Computed values

Compound, Space group, System, Functional, Net spin moment of the cell [μB], Largest spin moment on one atom [μB]
cesium gadolinium zinc telluride CsGdZnTe3, "Cmcm, no. 63", "P atom occupying a Te lattice site (P_Te) (4-fold site), 1-in-18 replacement", PBEsol, 41, 6.926
magnesium cadmium zinc sulfide Mg2Cd2ZnS5, "Cm, no. 8", "Ag atom occupying a Zn lattice site (Ag_Zn), 1-in-5 replacement", TM, 0.999, 0.216